{"compound": "Au substituting for Si at the Σ5 (210)[001] symmetric tilt grain boundary in diamond-cubic Si", "system": "substituting on the most compressed Si site, charge 0, one solute atom per 0.99 nm²", "method": "r2SCAN", "remark": "not checked against measurements", "segregation energy from a substitutional site in bulk Si (negative if bound) [eV]": -0.10}